compound	symmetry	system	measured	functional	remark	calculated band gap [eV]
beta-zirconium monosilicide	-	-1% [001] uniaxial strain	unstrained ZrSi (B27, Pnma): band gap = 0 eV (metallic, no gap)	r²SCAN+D3(BJ)	-	0.00
fluorite-type platinum dialuminide	Fm-3m, #225	+2% [111] uniaxial strain	unstrained PtAl2 (Fm-3m): band gap = 0 eV (a metal, no gap)	LDA	-	0.00
triclinic Cu2ZnSnS2Se2	P1, #1	-	-	WC	doubtful: the gap is so narrow that the bands may be crossed or inverted	0.11
C4H8N2O2Se	P-1	-	-	evGW@r²SCAN	-	5.77
tetragonal Sc4Mn4PbSi3	I4mm, #107	spins antiparallel between neighbouring (110) planes	-	optB88-vdW	-	0.00
As2SSe2	R-3m	at 8 GPa	As2SSe2 (amorphous) at ambient pressure: optical gap = 1.94 eV	HSE06+D3(BJ)	-	0.20
hexagonal Y3RhAgPdGa3	P-6, #174	+1.5% strain along [11-20], no Poisson relaxation	-	WC	-	0.00
monoclinic Mg2SnZnO4	P2/m, #10	under an applied pressure of 16 GPa	-	M06-SX	-	0.77